Computed values

- Hf$_2$TiN$_3$(0 0 1) surface (Immm), 18.7-Å-thick slab: rev-vdW-DF2 work function 3.79 eV
- HgIn$_2$(1 0 0) surface (I4/mmm), 3.4-Å-thick slab: PBE work function 3.54 eV
- HfZr$_2$Se$_5$Te (Cm), nanosheet, N = 2 layers: PBE+D3(BJ) (remark: doubtful) work function 5.07 eV
- WGeSi(1 1 0) surface (I4mm), 13.9-Å-thick slab: r2SCAN+D3(BJ)-ATM work function 4.27 eV
- Ge₃SSeTe (P3m1), nanosheet, 2 layers: LDA (remark: doubtful) work function 5.87 eV
- hafnium(IV) telluride (P$\bar{3}$m1), nanosheet, N = 3 layers: PBE+D3(BJ) work function 4.76 eV
- Ni2MnGa (I4/mmm), (100) surface, 7.5 Å film: PBEsol work function 4.58 eV
- palladium monosilicide(0 0 1) surface (Pmmn), 20.0-Å-thick slab: PBEsol work function 4.17 eV